Formula; Space group; Functional; Se 4p electron count per atom (filled states); Barycentre of the filled part of the Se 4p band referenced to the Fermi energy [eV]
Rb2CuFeSe4; #70; r2SCAN+rVV10; 4.8; -2.41